monoclinic Cr$_{3}$O$_{2}$ (C2/m, monoclinic) | r2SCAN+U | energy of formation -1.30 eV per atom
orthorhombic CoPt$_{3}$O$_{6}$ (Cmmm, orthorhombic) | r2SCAN+U | energy of formation -0.87 eV per atom
tetragonal V$_{5}$MoSi$_{2}$ (P4$_{2}$/nnm, tetragonal) | GGA-PBE | energy of formation -0.47 eV per atom
Mn2ScNbO6 (R3) | r²SCAN | energy of formation -2.77 eV per atom
tetragonal NaLaBe$_{4}$N$_{4}$ (I422, tetragonal) | r²SCAN | energy of formation -1.13 eV per atom
rhombohedral RhBe$_{4}$B (R3m, rhombohedral) | GGA-PBE | energy of formation -0.37 eV per atom
tetragonal FeMoCl$_{4}$ (P$\bar{4}$2c, tetragonal) | r2SCAN+U+rVV10 | energy of formation -1.04 eV per atom
orthorhombic V$_{2}$F$_{7}$ (Pna2$_{1}$, orthorhombic) | r2SCAN+U+rVV10 | energy of formation -3.05 eV per atom